DFT results

monoclinic Mo4Se5Te3 in No. 6, -0.5% biaxial strain in the (001) plane by PBE+D3(BJ) -> lattice constant a 5.779 Å, lattice constant b 3.343 Å, lattice constant c 13.26 Å, density 7.529 g/cm³, mean distance to the nearest neighbour 2.572 Å, shortest distance from Mo to its first shell of neighbours 2.522 Å
monoclinic CsLuC2O6 in No. 15, at 10 GPa by PBEsol (remark: without LO-TO splitting) -> highest zone-center phonon frequency 1563 cm⁻¹
tetragonal GaInN2 in No. 123 by PBE -> volume 11.6 Å³ per atom
orthorhombic Li2AuAlN2 in No. 31 by PBE -> density 6.103 g/cm³, mean distance to the nearest neighbour 2.038 Å, lattice constant a 2.927 Å, lattice constant b 9.703 Å, lattice constant c 5.095 Å, mean distance from the Au site to its 7 nearest neighbours 2.605 Å